DFT results

α-Al2O3 (R-3c), C on Al's site next to interstitial H, charge +2, C1 symmetry, local vibrational mode: the highest of 6, mainly a stretch of O-H by DFT-r2SCAN (remark: may depend on the cell's size and k-points) → share of the mode's kinetic energy (on the defect's H) 0.94, share of the mode's kinetic energy (on an O 1.01 Å from the defect's H) 0.06, angle of the motion from the c axis (for the defect's H) 34 degrees
bcc Mo(110)/Mo(110) interface with 3.6 × 10¹⁴ B atoms/cm² between the two sides, written bottom/top, parallel close-packed rows by LAK + Landauer transport (remark: the same calculation in r2SCAN missed its lab check on sharp joins of pure metals; an idealized interface) → specific resistance 0.294 fΩ m², mean electron reflection probability 24.7 %, Landauer conductance per area 0.8403 ×10¹⁵ S/m²
neutral C atom interacting with a neutral Pd atom in vacuum, b = 0 trajectory on the lowest electronic state found, as a function of relative translational energy by scalar-relativistic MP2 (remark: not checked against measurements) → distance of closest approach (at 1000 eV) 0.4085 Å, distance of closest approach (at 3000 eV) 0.2636 Å
one Cu atom on a free-standing InSe monolayer missing one Se atom from its upper face by rev-vdW-DF2 on r2SCAN+rVV10 geometries (remark: not checked against measurements; a trap on the path costs more to leave; from below, a trap on the path costs more to leave; leaving the opening costs more) → barrier to pass through the sheet from where it lands (from above) 0.64 eV, barrier to pass through the sheet from where it lands (from below) 0.43 eV
interstitial H near the interface of SiO2 on the polar faces of GaN, 2.2 Å into the GaN from interface 2, the N face, (000-1), of GaN against SiO2, bonded to 1 N at charge +1, bonded to 3 Ga at charge -1 by HISS (remark: one site in one model; a metastable level in HSE06; the same calculation in HSE06 missed its lab check) → transition level above valence band of GaN (0/-1) 2.05 eV
hydroxylated m-ZrO₂(1̄11) at a bridging OH coverage of 4.5 nm⁻², S atom (in CH3S; bonded to C, and to Zr of the surface; accepting an H bond from O) of reacted MeSH (split into CH3S (on Zr) and H (on O)), adsorbed at a surface density of 0.75 × 10¹⁴ per cm² by PBEsol ΔSCF on r2SCAN+rVV10 geometries (remark: its lab check passed, but had no case like this; other products may be lower) → core-level S 2p3/2 binding energy (from the vacuum level of the adsorbate-free surface, calibrated to one measured line) 166.15 eV
CH₃ loss from Si(CH₃)(OC(CH₃)(CHC(CH₃)(O)))* on Ir(111) to give SiOC(CH₃)(CHC(CH₃)(O))* and CH₃* by RPBE//rev-vdW-DF2 → activation barrier from the adsorbed reactant 1.21 eV
lone Rh atom on a free-standing 1H-MoS₂ sheet, one layer thick, with Re substituting for one Mo by RPBE on r2SCAN+rVV10 geometries (remark: not checked against measurements) → barrier to pass through the sheet from where it lands 4.52 eV
Ni₅Al₃ (No. 65), random vacancies on the Al sublattice, 17% of Al sites, equivalent to 6.2 per 100 total lattice sites by LDA on PBEsol geometries → density of states at the Fermi level 0.38 states/(eV atom)
wurtzite AlN containing 33.3 at.% lutetium relative to total cations, (0001) epitaxial film, +2% biaxial strain, alloy modeled by one Al₃₂Lu₁₆N₄₈ SQS by r2SCAN+rVV10 → mean Bader charge of Al 2.48 e, mean Bader charge of Lu 1.94 e, mean Bader charge of N -2.30 e
the gas-phase reaction WO2F2 → WO2F + F by a collision-limit estimate on r2SCAN-D4//PBE0-D3(BJ) with Lindemann falloff (remark: not checked against measurements) → log10 of an upper bound on the rate constant in s⁻¹ (300 °C, in 100 Pa of N2) -36.8
layered hexagonal (held flat) AlN with Y on 25% of the cation sites, with the dopants filling whole columns along c, stress-free, Al36Y12N48 cell by DFT-PBEsol (remark: not checked against measurements) → lattice constant a 3.443 Å, lattice constant c 4.524 Å
tungsten-doped R3m InGaZnO₄ with a dopant concentration of 3.1×10²¹ cm⁻³ (25% of the indium sites), periodically doped crystal, Ga and Zn segregated by layer, neutral dopants, cell held at the pristine r2SCAN size and shape, no spin-orbit interaction by TASK on r2SCAN geometries (remark: the same calculation in HSE06 missed its lab check; dopant states pin the Fermi level, so the carrier count is an estimate) → optical effective mass along c (undoped host with as many electrons in rigid bands) 0.317 m_e, optical effective mass perpendicular to c (undoped host with as many electrons in rigid bands) 0.318 m_e
substitutional S on the Si site at the Si-terminated CoSi₂(111)/Ta-terminated WC-type TaN(0001) coincidence interface, one solute per 0.86 nm² of interface, lattice-matched at 7:12 surface cells with a 10.9° twist, mismatch strain of -2.2% and -2.2% taken up by TaN by RPBE (remark: the same calculation in r2SCAN missed its lab check; an idealized interface, with no sites tried inside the TaN; the conductor would break within itself first) → Rice-Wang change in the work of separation per solute atom (negative if embrittling) (solute on the TaN fracture surface) -2.40 eV
a-InGaZnO₄ with an OH site density of 6.9 sites/nm², reaction Ru(tmm)(CO)3 → Ru(tmm)(CO)2* + CO (Ru(tmm)(CO)3 = tricarbonyl(trimethylenemethane)ruthenium), supercell area of 1.16 nm² by r2SCAN+rVV10 (remark: one patch of a glass that a learned potential made; the slab has a lower form) → Bader charge of the reacting O atom at the transition state -1.24 e, Bader charge of the reacting Ru atom at the transition state 0.88 e, Bader charge of the reacting C atom at the transition state 1.13 e
gaseous RuMeCl, name: chloro(methyl)ruthenium by B2GP-PLYP-D3(BJ)//ωB97X-D3(BJ) (remark: not checked against measurements) → anion vertical detachment energy 2.19 eV